{"compound": "Si₂₈.₇Ca₁₄.₈O₂₅.₅N₃₁.₁ glass", "method": "r2SCAN+rVV10", "remark": "a learned potential made the glass", "ρ [g cm⁻³]": 2.933, "Young's modulus E [GPa]": 125.383, "average cation coordination": 4.770, "bond length (mean) [Å]": 2.045, "formation energy per atom [eV/atom]": -2.074}
{"compound": "Al₂MgO₄ glass", "system": "W substitutional on Al, mean over sites", "method": "hybrid DFT (HSE06)", "remark": "this method failed its lab check; a learned potential made the glass", "trap level Et − Ev (-/0) [eV]": 4.76, "trap depth Ec − Et (-/0) [eV]": 0.42}